{"formula": "dried amorphous SiO2, with strained, exposed Si and 1.4 free OH per nm²", "case": "MoOCl4 adsorbed, 1.45 nm² cell", "xc": "transition-state theory on optB88-vdW//r²SCAN+rVV10", "remark": "not checked against measurements; one patch of a glass that a learned potential made; the slab has a lower form", "Arrhenius E_a for molecular desorption at 250 °C [eV]": 0.78, "log10 k_des (k_des in s⁻¹) for desorption of the intact molecule at 150 °C": 8.1, "log10 k_des (k_des in s⁻¹) for desorption of the intact molecule at 250 °C": 10.0, "log10 k_des (k_des in s⁻¹) for desorption of the intact molecule at 350 °C": 11.1, "log10 k_des (k_des in s⁻¹) for desorption of the intact molecule at 450 °C": 12.0}